DFT results

* an isolated pair of neutral Ba and Hg atoms, lowest electronic state found, relative to the separate atoms: scalar-relativistic Hartree-Fock (remark: not checked against measurements) pair potential V(r) at r = 2.6 Å 2.037 eV, pair potential V(r) at r = 2.8 Å 1.246 eV, pair potential V(r) at r = 3 Å 0.838 eV, pair potential V(r) at r = 3.25 Å 0.619 eV, pair potential V(r) at r = 3.5 Å 0.362 eV